Calculated properties

At the r2SCAN+U level, NiMn2PtO6 (space group Cmmm, no. 65) shows a shear modulus μ of 82 GPa and an E of 215 GPa.
According to DFT-r2SCAN, Tm3AuC (space group Pm-3m, no. 221) (remark: 4f moments left out) has a total magnetic moment per atom of 0.2 μB/atom.
According to r2SCAN+rVV10, ordered Cs0.5Rb0.5AuI3 (space group I-4m2, no. 119) has a mass density of 5.69 g cm⁻³, an energy above the lowest-energy combination of other phases of 6 meV per atom and a crystal binding energy relative to isolated atoms of 2.58 eV per atom.
At the r2SCAN+rVV10 level, Na2NiO2 (space group I4/mmm, no. 139) shows a maximum magnetic moment on an individual atom of 1.32 Bohr magnetons, a magnetisation μ0M of 0.00 T and a min(E_non-FM) − EFM of -26 meV per magnetic atom.
At the PBEsol+DMFT at 600 K level, MgMnCrSe3 (space group Cm, no. 8) (double counting: following, kelvin: 600) shows a share of the density of states projected onto magnetic ions at the poorer edge of that gap of 0.0 %.
At the HSEsol level, Rb2PdBr5 (space group I4/mmm, no. 139) shows a total magnetic moment per atom of 0.0 μB/atom.
According to r2SCAN+rVV10, Rb5Sb4 (space group C2/m) has a V/N of 43 Å3/atom.
According to r2SCAN+U fit to orders, CoFeF6 (space group P2/c, no. 13) has a width of the magnon spectrum from mapping the energies of magnetic orders onto a spin model of 73 meV, a Curie–Weiss temperature ΘCW from exchange parameters fitted to magnetic orderings of -577 K, a magnon velocity vm by energy-mapping analysis of 20.9 km s⁻¹ and a MFA antiferromagnetic transition temperature T_N by energy-mapping analysis of 553 K.